DFT results

At the r2SCAN meta-GGA level, AlIn₃Zr₁₂ (P4/mmm) shows a per-atom electron population of the occupied Zr(4d) states of 3.1, a Zr 4d-band center vs. EF (occupied states) of -1.44 eV, a per-atom electron population of the occupied In(5s) states of 1.1, an In 5s-band center vs. EF (occupied states) of -6.31 eV, a per-atom electron population of the occupied In(5p) states of 2.5 and an In 5p-band center vs. EF (occupied states) of -2.34 eV.
According to r2SCAN meta-GGA, Ga₄Pd₈Y (I4/mmm) has an ε2^inter(0.5 eV) of 85, an ε2^inter(0.75 eV) of 53, an ε2^inter(1 eV) of 40, an ε2^inter(1.25 eV) of 28, an ε2^inter(1.5 eV) of 21 and an ε2^inter(2 eV) of 17.
According to r2SCAN meta-GGA, CoGe₂Ho (Cmcm) has a cell volume per atom of 17 Å³/atom.
According to r2SCAN meta-GGA, Y2NbC2 (C2/c) has a zz component of the Nb electric-field-gradient tensor in its principal axis system of -10.2 ×10²¹ V/m², an EFG asymmetry (Nb) of 0.51, an unsigned quadrupole coupling constant (QCC) of Nb of 79.0 MHz, a maximum niobium nuclear quadrupole resonance (NQR) frequency of 12.9 MHz, a zz component of the C electric-field-gradient tensor in its principal axis system of 1.04 ×10²¹ V/m² and an EFG asymmetry (C) of 0.69.
Experimentally, CaFe2O4 (Pnma) has a formation enthalpy of -1530.9 kJ/mol (298 K). According to r2SCAN+U, cubic spinel calcium ferrite has an E_f of -2.1 eV/atom.
At the r2SCAN meta-GGA level, C₃La₂W₂ (P2₁/c) shows a La 5d PDOS at EF (states/eV/La atom) of 0.40, a La 4f PDOS at EF (states/eV/La atom) of 0.099, a W 5d PDOS at EF (states/eV/W atom) of 0.60 and a C 2p PDOS at EF (states/eV/C atom) of 0.12.
At the r2SCAN+U level, La₂O₆TiV (P2₁/c) shows an elastic stiffness C44 of 87.7 GPa, an elastic stiffness C55 of 81.4 GPa, an elastic stiffness C66 of 95.3 GPa, an elastic stiffness C15 of 2.5 GPa, an elastic stiffness C25 of 6.8 GPa and an elastic stiffness C35 of -9.8 GPa.
According to r2SCAN meta-GGA, B₂Ru₅SiZr₂ (P4/mbm) has a real relative permittivity (n² − k²) at 633 nm of 14 and an imaginary part of the dielectric constant at a wavelength of 633 nm of 21.
According to r2SCAN+U, KNa₂Ni₂O₄ (P2₁/c) has a magnetization M of 0.1 μB per atom.
According to r2SCAN meta-GGA, FeRh₄Ti₃ (C2/m) has a zz component of the Fe electric-field-gradient tensor in its principal axis system of 6.20 ×10²¹ V/m² and an EFG asymmetry (Fe) of 0.27.
At the r2SCAN meta-GGA level, CeO₃Ra (Imma) shows a NN Ce–O separation of 2.25 angstrom and a NN Ra–O separation of 2.82 angstrom.
At the r2SCAN meta-GGA level, Cl₆IrZn (C2) shows an average iridium spin moment with its induced spin polarisation included of 0.99 Bohr magnetons.
According to r2SCAN+rVV10, InSb₂Se (R3m) has an E_f of -0.2 eV/atom.
At the r2SCAN meta-GGA level, Ba₂InSr₂ (I4/mmm) shows a bulk modulus K of 13 GPa.
According to r2SCAN meta-GGA, Os₃Si₅Tb₂ (P4/mnc) has a per-atom electron population of the occupied Tb(5d) states of 2.4, a Tb 5d-band center vs. EF (occupied states) of -3.12 eV, a per-atom electron population of the occupied Os(5d) states of 7.2, an Os 5d-band center vs. EF (occupied states) of -3.22 eV, a per-atom electron population of the occupied Si(3p) states of 2.7 and a Si 3p-band center vs. EF (occupied states) of -4.30 eV.
According to r2SCAN + spin-orbit coupling, Al₄Co₅Cr (P4/mmm) has a spin contribution to the magnetization of 0.38 T.